[DFT (r2SCAN)] wurtzite-stannite CZTS, T = 300 K: grain-interior phonon thermal conductivity parallel to a at 100 nm grain size = 4.0 W/(m K), lattice thermal conductivity along the b axis within a single 100 nm grain = 3.1 W/(m K), lattice thermal conductivity along the c axis within a single 100 nm grain = 3.8 W/(m K)
[DFT (r2SCAN)] BaPdRhO6 (space group P312), at 300 K: grain-interior phonon thermal conductivity parallel to a at 100 nm grain size = 5.7 W/(m K), lattice thermal conductivity along the b axis within a single 100 nm grain = 5.7 W/(m K), lattice thermal conductivity along the c axis within a single 100 nm grain = 2.2 W/(m K)